DFT results

Task: estimate the mBEEF result for tetragonal CuHg2AlSe4 [No. 82] (remark: doubtful: it includes the strain energy of another functional's geometry).
Answer: E_form -0.45 eV per atom

Q: What does LDA give for cubic ZrRhNiGa [No. 216]?
A: The E_form is -0.68 eV per atom.

Q: What does r²SCAN+rVV10 give for orthorhombic Ta4Nb4MnFe [No. 65]?
A: The E_form is 0.01 eV per atom.

Q: What does PBEsol give for tetragonal SrRhAl6 [No. 123]?
A: The E_form is -0.41 eV per atom.